Calculated properties

DFT-HSE06 predicts that Rh8CoNi [P2/m, #10] (remark: doubtful) has a ΔH_mix relative to Rh4Co (R-3m) and Rh4Ni (R-3m) of -3.937 meV atom⁻¹.